Calculated properties

| Crystal | Case | Theory | Remark | Result |
|---|---|---|---|---|
| PF3⁻ formation via Ni atom loss upon electron attachment to gas-phase Ni(PF3) | - | B2GP-PLYP-D3(BJ)//ωB97X-D3(BJ) | not checked against measurements; the double hybrid and the other functionals disagree | 0 K thermochemical limit for the reaction 2.78 eV |
| a-InGaZnO4 (low density, 4.75 g/cc) | O atom (bonded to 2 In and 1 Zn; 2.53 Å from the defect) at interstitial H (charge -1; as H on metal; nearest metals In at 1.9 Å, In at 2.1 Å, In at 2.8 Å, In at 2.8 Å and Zn at 2.9 Å) | LAK on r²SCAN geometries | such values missed their lab check; a learned potential made the glass; the structure isn't a minimum in HSE06; usually not the lowest form at this charge | ¹⁷O C_Q 4.65 MHz |
| non-crystalline In–Ga–Zn oxide with [In]:[Ga]:[Zn] = 1:1:2 | Zn atom (neighbours O at 1.98, 1.99, 2.03, 2.05 and 2.29 Å; nearest metal Ga at 2.81 Å), defect-free, quenched sample 1 | r²SCAN ΔSCF | not checked against measurements; a learned potential made the glass | Zn 2p binding energy relative to the average for zinc in the defect-free film -0.06 eV |
| gas-phase reaction SnMe3(NEtMe) → SnHMe3 + MeN=CHMe | - | PBE0-D3(BJ) | not checked against measurements | reaction enthalpy change, ΔH_rxn (298 K) 76.2 kJ mol⁻¹; ΔS_rxn at 298 K and 1 bar 166 J/(mol K) |
| AlBr(a) → Al(a) + Br(a) dissociation step on the Mo(111) facet | - | RPBE//rev-vdW-DF2 | this method puts whole depositions too far uphill | reaction energy with each species adsorbed separately -0.38 eV |
| gas-phase electron-impact dissociative ionization ZrCl3(OCH2CF3) + e⁻ → OCH2CF3⁺ (rearranged) + ZrCl3 + 2e⁻ | - | PBE0-D3(BJ)//ωB97X-D3(BJ) | not checked against measurements | 0 K thermochemical limit for the reaction 12.78 eV |
| gaseous Rh(SiH3)(PF3)2 | - | ωB97X-D3(BJ) | - | μ 1.76 D |
| beta-Si3N4 | O_N–C_N complex, in its lowest form at each charge | r²SCAN | the pair may not be bound; the supercell may bias an open shell's anisotropy; not checked against measurements | P_min (q = +1, EF at VBM), lowest principal value of the elastic dipole tensor Pij (P > 0 for expansion) 1.9 eV; elastic dipole tensor, middle principal component, q = +1, EF at VBM, positive if the defect expands the lattice 4.9 eV; highest elastic dipole principal value for the defect with charge +1, Fermi level at the top of the valence band (expansion positive) 5.6 eV |
| thermal atomic layer deposition of Ir by sequential exposure of Ir(111) to (η⁵-C₅H₄Et)Ir(η⁴-1,3-C₆H₈) and O2 | doses: 10 Pa for 2 s then 100 Pa for 10 s, with 5 s purges, chd: 1,3-cyclohexadiene | a mean-field microkinetic model on optB88-vdW//rev-vdW-DF2 (worse than guessing on published processes) | this model missed its lab check; the model has no sink for the precursor's carbon, so any that stays limits growth; no growth of Ir, with solid C favoured; that may be false, as this functional puts deposition too far uphill | net GPC (Ir, 100 °C) 0.00 atoms/nm² |
| ferroelectric orthorhombic ZrO2 | C_Zr | r²SCAN with HSE06 band edges + a polaron self-interaction correction | - | ZPL position for electron capture by a center of charge +1 4.56 eV; structural relaxation energy after a defect of charge +1 captures an electron 1.14 eV; average phonon energy for electron capture in charge state +1 60 meV; lower bound on the electron–phonon coupling strength (Huang–Rhys S) for electron capture at defect charge +1 19.1; classical ΔEb for nonradiative electron capture at charge +1 2.56 eV; luminescence band width at room temperature for capture of an electron by the defect with charge +1 0.68 eV |
| gas-phase reaction IrF → Ir + F | - | PBE0-D3(BJ) | not checked against measurements; spin-orbit coupling is treated only roughly | bond dissociation enthalpy, ΔH_298 367.7 kJ mol⁻¹; ΔS_rxn at 298 K and 1 bar 106 J/(mol K) |
| (Ca, Ge)-codoped GaN in the rocksalt structure (8.33% and 8.33% of cation sites, respectively) | stress-free, one quasi-random Ga40Ca4Ge4N48 cell | r²SCAN+rVV10 | - | effective coordination number of nitrogen 5.6; average bond length lav of N 2.112 Å |